crystal; system; functional; remark; result
hydrogen loss from adsorbed CH3CH(CH3)OH (CH3CH(CH3)OH* → CH3C(CH3)OH* + H*) on the Rh(111) slab carrying 1.9 preadsorbed C5H4Me groups per nm²; cell cross-section 1.57 nm^2; harmonic transition-state theory on rev-vdW-DF2; "this method missed its lab check on clean surfaces' barriers; any barrier to entering the layer is left out; may be too fast, as any rise to the separated fragments isn't counted"; log10(reaction probability per collision from the gas) at 300 °C, site blocking by the layer ignored -3.3
reaction Ir(Me-amd)(CO)2* → Ir(Me-amd)(CO)* + CO* on Ir(111) precovered with 11.2 Al per nm²; 1.61 nm² cell, Me-amd: N,N'-dimethylacetamidinate; harmonic transition-state theory on r²SCAN+rVV10//rev-vdW-DF2; "the same calculation in rev-vdW-DF2 missed its lab check on clean surfaces' barriers; the barrier may be far too high, as the path may not begin at the reactant's lowest pose; the surface itself rearranges; the search may have missed a lower arrangement of the layer; may be too fast, as any rise to the separated fragments isn't counted"; log₁₀ of the surface reaction probability per collision from the gas phase at 300 °C 0.0
N2H4(ads) → NH2NH(ads) + H(ads) on Ru(10-15) with 1.2 nm⁻² of preadsorbed 2,3-dimethylbutadiene; 1.69 nm² cell, dmbd: 2,3-dimethylbutadiene; harmonic transition-state theory on RPBE//rev-vdW-DF2; any barrier to entering the layer is left out; log10(reaction probability per collision from the gas) at 300 °C, site blocking by the layer ignored -0.6
bond-breaking step Mo(CH2CHCH2)4* → Mo(CH2CHCH2)3(CH2CHCH)* + H* on hydrogen-precovered molybdenum (110), 11.4 H nm⁻²; cell cross-section 1.75 nm^2; harmonic transition-state theory on RPBE//rev-vdW-DF2; "any barrier to entering the layer is left out; may be too fast, as any rise to the separated fragments isn't counted"; log10(reaction probability per collision from the gas) at 300 °C, site blocking by the layer ignored -12.5